Computed values

| Crystal | Symmetry | Functional | Enthalpy of mixing ΔH_mix from the I-42d end members In2SnS and In2GeS [meV/atom] |
|---|---|---|---|
| In4SnGeS2 | I-4 | OFR2 | 7.291 |